Calculated properties

Calculations on an isolated [110] wire in vacuum, 0.86 nm in diameter, of Al3Ti in #139 (D022 structure, 20 atoms per repeat, as Al15Ti5, 300 K, current along the wire) with PBEsol on rescaled r2SCAN geometries (remark: not checked against measurements) yield a ballistic conductance for a Fermi level shift of -0.2 eV of 3.04 G₀, a ballistic conductance for a Fermi level shift of -0.1 eV of 3.24 G₀, a ballistic conductance for a Fermi level shift of +0.1 eV of 3.54 G₀ and a ballistic conductance for a Fermi level shift of +0.2 eV of 3.72 G₀.
With ωB97M-V//ωB97X-D3(BJ), we obtain for the metathesis reaction Al(C2H5)3 + SiCl(CH3)3 → Al(C2H5)2Cl + Si(CH2CH3)(CH3)3 in the gas phase (remark: not checked against measurements) a 298 K reaction enthalpy of -67.2 kJ/mol, a Gibbs free energy of the products relative to the reactants at 100 °C and 1 bar of -69.5 kJ/mol, a Gibbs free energy of the products relative to the reactants at 200 °C and 1 bar of -70.2 kJ/mol, a Gibbs free energy of the products relative to the reactants at 300 °C and 1 bar of -70.9 kJ/mol and a Gibbs free energy of the products relative to the reactants at 400 °C and 1 bar of -71.6 kJ/mol.
Calculations on Zr on Zn's site in MgZn3Se4 in P-43m (an ordered alloy) with HSE06 yield a ZPL energy for hole capture by the +1 charge state of 1.41 eV, a Franck-Condon shift dFC for capture of a hole by a center of charge +1 of 0.37 eV, a mean phonon energy Eph for capture of a hole by the +1 charge state of 26 meV, a S (Huang–Rhys, lower bound) for h⁺ capture at q = +1 of 14.1, a classical hole capture barrier from the configuration coordinate diagram (initial charge +1) of 0.72 eV and a luminescence band maximum for radiative capture of a hole by the defect with charge +1 of 1.03 eV.
With r2SCAN+rVV10, we obtain for the etch step (*Ge)SiBr3 + Br(g) → *Ge• + SiBr4(g) (Br• breaking the last Si-Ge back bond, from the Si side) on Ge(111) with one H bonded to every outermost Ge atom (1.25 nm² cell) (remark: this method missed its lab check on barriers; a barrierless path may exist; its electronic state is in doubt; semilocal DFT tends to lower or remove radicals' barriers; without the halogen atom's spin-orbit coupling) a TS energy relative to separated reactants of -0.22 eV.
With PBEsol, we obtain for a gold adatom on zirconium (0001) (remark: the same calculation in r2SCAN+rVV10 missed its lab check on metal adatoms) an E_ads (vs. isolated atom, negative = bound) of -4.695 eV.
Calculations on the reaction OH* + CF3COOH → O2CCF3* + H2O (surface group's replacement) on hydroxylated monoclinic ZrO2(-111) with 4.5 bridging OH/nm² (1.33 nm² cell) with rev-vdW-DF2//r2SCAN+rVV10 (remark: not checked against measurements; a barrierless path may exist; a higher saddle may lie on the way; a lower path may exist; the product isn't quite the equation's; the saddle covers only a later part of the step; the saddle covers only part of the step) yield an Ea,rev (from adsorbed products) of 0.25 eV.
Calculations on an O atom (neighbours Zn at 1.87 Å (which has 5 O), Zn at 1.94 Å (4 O), In at 2.19 Å (5 O), In at 2.32 Å (4 O); 4.29 Å from the defect) at an O vacancy holding one H (charge 0; as H on metal; the missing O was bonded to 2 In and 1 Zn; nearest metals Zn at 2.0 Å, In at 2.1 Å, In at 2.6 Å, Zn at 2.8 Å and Zn at 3.0 Å) in amorphous In-Zn mixed oxide with a molar In-to-Zn ratio of 1:5 with HSE06 on r2SCAN geometries (remark: not checked against measurements; a learned potential made the glass; it may ionize in a larger cell; this form is never the stable one in HSE06) yield a ¹⁷O Fermi contact term of -47.2 MHz, a smallest-magnitude principal value of the ¹⁷O hyperfine tensor of -37.9 MHz, a principal ¹⁷O hyperfine coupling constant of intermediate magnitude of -38.0 MHz and a principal ¹⁷O HFCC (largest in magnitude) of -65.6 MHz.
With r2SCAN+rVV10 on rescaled rev-vdW-DF2 geometries, we obtain for inward diffusion of O at the N-terminated ε-TaN(10-11) surface (the most weakly bound atom of an adsorbed layer of 4.8 O atoms/nm² (4 per cell), with the others left on the surface, from its most stable site up to 2.15 Å deep to that 2.15 to 4.3 Å deep) (remark: not checked against measurements; metastable, as a structure with another adatom moved lies lower; the saddle leads to a state with a displaced host atom) an effective barrier for the overall process, ZPE not included of 2.87 eV.
Calculations on titanium incorporated on the niobium sublattice in NNb2 in #162 with r²SCAN (remark: not checked against measurements) yield a solution energy of Ti relative to bulk Ti and bulk Nb of -0.77 eV.
Calculations on a pair made of a substitutional arsenic dopant and a substitutional sulfur dopant in diamond cubic Si in #227 (charge 0, spin 1/2, about Cs symmetry, nucleus: Si with 4 Si at 2.36 to 2.37 Å, 5.88 Å from the atom with the most spin, mean of 2 alike) with PBEsol on HSE06 geometries (remark: the cell is far too small for this state) yield a net unpaired spin inside the atomic Voronoi polyhedron of 0.008 electrons.
Calculations on an ordered monolayer of the silanetriol C6H3F5O3Si (O-H* + R-Si(OH)3 → O-Si(OH)2R* + H2O, R = pentafluorophenyl) on α-quartz SiO2(0001) surface with a geminal silanol density of 9.7 nm⁻² (3.25 molecules per nm², 2 per cell) with rev-vdW-DF2 (remark: this kind of calculation missed its lab check; such changes were mostly too negative; the silanes aren't cross-linked; includes a rearrangement of the surface) yield a work function change upon coating (vacuum level shift, no band bending) of 0.33 eV.
With r2SCAN+rVV10//rev-vdW-DF2, we obtain for Al(CH3)(a) → Al(a) + CH3(a) on the (110) face of RuAl exposing both Al and Ru (remark: the same calculation in rev-vdW-DF2 missed its lab check; the slab's lower magnetic state isn't used) an activation barrier relative to the adsorbed reactant of 0.97 eV.
Calculations on Zr on Al's site next to interstitial H in alpha-Al2O3 in R-3c (charge -2, spin 1, about C3 symmetry, nucleus: Al with 6 O at 1.81 to 1.99 Å, 3.64 Å from the atom with the most spin, mean of 3 alike) with HSE06 (remark: the isotropic part lacks core polarization) yield a ²⁷Al isotropic hyperfine coupling constant of 10.4 MHz and a ²⁷Al anisotropic hyperfine constant b (A∥ = a + 2b) of 0.56 MHz.
With r²SCAN, we obtain for an O atom (bonded to 3 In and 1 Zn; 3.81 Å from the defect) at an O vacancy holding one H (charge +1; as H on metal; the missing O was bonded to 2 In and 2 Zn; nearest metals Zn at 2.0 Å, In at 2.1 Å, In at 2.4 Å, Zn at 2.5 Å and Zn at 3.5 Å) in a-InGaZnO (In:Ga:Zn = 2:1:3) (remark: not checked against measurements; a learned potential made the glass; without the cell's charged background, about 0.2 eV higher per unit of positive charge; with the core hole its sign may differ) an O 1s BE shift (initial state only) vs. mean O BE of the defect-free film of 0.19 eV and an O 1s BE shift (initial state only, same atom, defective minus pristine) of 0.24 eV.
Calculations on a pair made of beryllium incorporated on the indium sublattice and oxygen incorporated on the phosphorus sublattice in zinc blende InP (charge +2, atom: P with 1 O at 1.61 Å and 3 In at 2.55 to 2.60 Å, 1.6 Å from the defect) with r2SCAN ΔSCF (remark: such values missed their lab check, which had only other elements; one k-point can split like atoms by about 0.3 eV) yield a P 2p XPS chemical shift relative to the defect-free host of 1.78 eV, an initial-state contribution to the P 2p core-level shift relative to the perfect crystal of 1.49 eV and a final-state term of the P 2p CLS (referenced to the defect-free bulk) of 0.29 eV.
With ωB97X-D3(BJ), we obtain for the transition state of the gas-phase protolysis Ru(C2H5)Cp(CO)2 + HBr → RuCpBr(CO)2 + C2H6 (singlet path, step 1 of 2) a distance between the Ru and C atoms whose bond is broken in the reaction of 2.30 angstrom, a Mayer bond index of the Ru-C bond that the reaction cleaves of 0.62, a distance between the H and Br atoms whose bond is broken in the reaction of 1.85 angstrom, a Mayer bond index of the H-Br bond that the reaction cleaves of 0.50, a Ru-Br internuclear distance for the bond formed in going from reactants to products of 3.51 angstrom and a MBO of the Ru–Br bond that forms in the reaction of 0.09.